## α-cristobalite SiO2(101) with 4.9 single silanols per nm², band of the O-H stretch of weakly hydrogen-bonded OH bonded to Si (the higher in wavenumber of 2 such; one mode per cell) at the reacting site before the step O-HfI3* + H2O → O-HfI2(OH)* + HI (earlier: HfI4 binds at O-H and loses I as HI), 1.6 nm² cell
r2SCAN+rVV10 results
remark: such values missed their lab check in r2SCAN+rVV10
harmonic vibrational frequency: 3782 1/cm
ν̃_harm with H replaced by ²H: 2755 1/cm